First-principles data

DD-PBE0 on HSE06 geometries gives a vanadium substitutional on Ti in anatase TiO2 in I41/amd (charge -1, spin 1, about C2v symmetry, nucleus: O with 2 Ti at 1.88 to 1.95 Å and 1 V at 1.97 Å, 1.97 Å from the atom with the most spin, mean of 2 alike) (remark: the sign means little, as η is near 1) a CQ(¹⁷O) of -1.26 MHz.
PBEsol predicts that perovskite SrZrO3 with 1 N for O and 1 F for O in 8 formula units (lowest arrangement found, stress-free, space group P1, pseudocubic axes a ≤ b ≤ c) (remark: not checked against measurements; the cell is polar, so this may be a frozen ferroelectric's response; includes local shifts around the defects) has an ionic polarization calculated from formal charges of 1.6 μC cm⁻².
HSE06 ΔSCF on r2SCAN geometries predicts that H in an interstitial position paired with a Mg substitutional on In in ZB InP (charge 0, atom: P with 1 Mg at 2.45 Å and 3 In at 2.54 to 2.55 Å, 2.4 Å from the defect) (remark: such values missed their lab check, which had only other elements; one k-point can split like atoms by about 0.3 eV) has a ΔEB(P 2p) relative to the perfect crystal of -0.31 eV.
optB88-vdW on rev-vdW-DF2 geometries gives an ordered monolayer of the carboxylic acid C13H26O2 (R-COOH → RCOO* + ½ H2, R = dodecyl) on clean Ru(10-10) (4.36 molecules per nm², 1 per cell) (remark: this kind of calculation missed its lab check; such changes were mostly too negative; noisy by about 0.05 eV) a ΔWF upon coating of -1.37 eV.
HSE06-D3(BJ)//r2SCAN+rVV10 gives the reaction O-H* + InMe3 → O-InMe2* + CH4 (first ligand exchange) on hydroxylated α-Al2O3(0001) with 5.1 terminal and 5.1 bridging OH per nm² (1.37 nm² cell) (remark: r2SCAN+rVV10 missed its lab check on barriers; includes a rearrangement after desorption) an overall barrier for reaction and desorption, taken as the largest uphill energy difference from any earlier to any later state of 0.60 eV.
HSE06 predicts that a Sr substitutional on Hf paired with a F substitutional on O in HfO2 in Pca21 (charge 0, spin 1/2, on the O site with 3 Hf at a mean 2.10 Å, about C1 symmetry) (remark: this charge is never the stable one; the electron may be partly the host's own) has an integrated spin density summed over all F sites of 0.00 electrons, an integrated spin density summed over all Hf sites of -0.02 electrons, an integrated spin density summed over all O sites of 1.00 electrons and an integrated spin density summed over all Sr sites of 0.02 electrons.
r2SCAN-D4/SMD//B3LYP-D4 gives the aqueous cleavage of the Si-O bond of Si-OH at a corner of the cube Si8O12, whose other corners bear H (a cluster model of SiO2) by H3PO4 (3 further explicit waters, etchant at 1 mol/L, associative path) (remark: this method missed its lab check) a ΔG of the reactant complex vs. separated reactants (25 °C) of 8.2 kJ/mol, a free energy of the Si–O bond-forming transition state TS1 relative to the isolated reactants at 25 °C of 57.5 kJ/mol, a free-energy difference at 25 °C (first intermediate, an adduct, minus separated reactants) of 50.3 kJ/mol, a free energy of intermediate 2 (an adduct) with respect to the isolated reactants at 25 °C of 67.5 kJ/mol, a Gibbs free energy of TS3 (Si-O bond cleavage) relative to the separated reactants at 25 °C of 72.0 kJ/mol and a ΔG(separated reactants → product complex) at 25 °C of 9.6 kJ/mol.
DD-r2SCAN gives a Be substitutional on Ga paired with a B substitutional on Ga in α-GaN (net spin 1 μB at charge 0 and 0 μB at charge -1) (remark: the pair isn't bound at some charges; such barriers missed their lab check, and real ones can be far lower) a classical e⁻ capture barrier (CCD curve crossing, q_initial = 0) of 1.06 eV.
r2SCAN ΔSCF on r2SCAN+rVV10 geometries predicts that a surface Co atom (bonded to 9 Co, and to Cl and Al of the adsorbate; level with the adsorbate-free surface's top heavy atom) beside intact adsorbed AlMe2Cl on clean Co(0001) (coverage 1.19 per nm²) (remark: its lab check passed, but had no case like this; partly dissociated, with a bond stretched by over 18%; its calibration, in a metal, may not carry over; at best metastable, as a reacted form is lower; about the mean of a spin-split line) has a Co 2p3/2 binding energy (referenced to the Fermi level, calibrated to one measured line) of 778.30 eV.
LAK on r2SCAN geometries predicts that an O atom (bonded to 3 Ga; 3.88 Å from the defect) at an O vacancy (charge 0; the missing O was bonded to 3 Ga; nearest metals Ga at 1.4 Å, Ga at 1.6 Å, Ga at 2.3 Å, Ga at 3.1 Å and Ga at 3.6 Å) in amorphous Ga2O3 (remark: such values missed their lab check; a learned potential made the glass) has a ¹⁷O QCC (C_Q) of 5.99 MHz.
RPBE on r2SCAN+rVV10 geometries gives a metal-ferroelectric-metal stack of (111)-oriented Pca2_1 Hf0.5Zr0.5O2 and Ir(111) electrodes at zero bias (6 cation planes thick, ordered alloy, fcc Ir strained to fit the film, abrupt single-domain model, polarization counted from cubic fluorite, with 1 O removed for each outermost cation at its top interface, polarized away from the top interface) (remark: not checked against measurements) a Φn(top interface) − Φn(stoichiometric top interface) of -0.44 eV.
HSE06 on r2SCAN geometries predicts that an In atom (neighbours O at 2.14, 2.15, 2.21, 2.21, 2.30 and 2.40 Å; nearest metal Ga at 3.14 Å; 4.56 Å from the defect) at an O vacancy holding one H (charge 0; as H on metal; the missing O was bonded to 2 Ga and 1 Zn; nearest metals Zn at 1.8 Å, Ga at 2.0 Å, Ga at 2.8 Å, Ga at 3.7 Å and Ga at 4.0 Å) in low-density amorphous InGaZnO4 (5.24 g/cm³) (remark: not checked against measurements; a learned potential made the glass; this method's Ga and In couplings were 30 to 70% too small in two measured radicals; the isotropic part lacks core polarization; this form is never the stable one in HSE06) has an isotropic hyperfine constant A_iso of ¹¹⁵In of 99.0 MHz, a ¹¹⁵In hyperfine interaction along the principal axis of weakest coupling of 96.0 MHz, an intermediate-magnitude principal value of the ¹¹⁵In hyperfine tensor of 97.0 MHz and a principal value of A(¹¹⁵In) with the largest magnitude of 104 MHz.
rev-vdW-DF2 gives H in a subsurface interstitial site below the Si-terminated (011) face of RhSi in the MnP structure (axes b < a < c, the most weakly bound atom of an adsorbed layer of 10.1 H atoms/nm² (8 per cell), with the others left on the surface, most stable site up to 2.15 Å deep) a H vib. freq. (fixed host, min. of 3 modes) of 610 cm-1, a middle of the three vibrational frequencies of H (host atoms fixed) of 987 cm-1 and a highest of the three vibrational frequencies of H (host atoms fixed) of 1206 cm-1.
PBEsol predicts that ZrAl3 in I4/mmm (D023 structure, in tension along [100], other stresses relaxed) has a tensile Cauchy stress σ at a strain of 1% of 1.90 GPa, a tensile Cauchy stress σ at a strain of 2.5% of 4.66 GPa, a tensile Cauchy stress σ at a strain of 5% of 8.87 GPa, a tensile Cauchy stress σ at a strain of 7.5% of 12.5 GPa and a tensile Cauchy stress σ at a strain of 10% of 15.6 GPa.
optB88-vdW//rev-vdW-DF2 predicts that Ni(CH2CHCH2)Cp adsorbed on Si-terminated NiSi2(111) precovered with 7.8 Cl per nm² (1.15 nm² cell) (remark: the same calculation in rev-vdW-DF2 missed its lab check on clean surfaces; it binds differently on the clean surface) has an adsorption energy difference from the bare surface (positive if weaker) of 1.00 eV.
B3LYP-D4/C-PCM with no outer waters gives [Cr(NH2OH)(OH)(H2O)4]2+ (solvent: water) (octahedral, quartet, ligand bound by 1 O on N, protonated at amine N; ligand, in any protonation state: hydroxylamine) a highest harmonic vibrational frequency of 3807 cm-1.